formula	case	functional	remark	Gibbs free energy of association of the separated reactants into the reactant complex at 25 °C [kJ/mol]	free energy of the Si–O bond-forming transition state TS1 relative to the isolated reactants at 25 °C [kJ/mol]	ΔG of the adduct intermediate with respect to the separate reactants at 25 °C [kJ/mol]	Gibbs energy of the second transition state relative to the separated reactants (H-O forms, Si-H breaks and O-Cl breaks, 25 °C) [kJ/mol]	ΔG$_{PC}$ relative to isolated reactants (T = 25 °C) [kJ/mol]
the aqueous oxidation of the Si-H bond of Si(SiH3)3-H (a cluster model of silicon) by ClO⁻	3 further explicit waters, etchant at 1 mol/L, multistep oxidation	PBE0-D3(BJ)/SMD//B3LYP-D4	this method missed its lab check	39.4	62.9	53.5	78.4	-351.9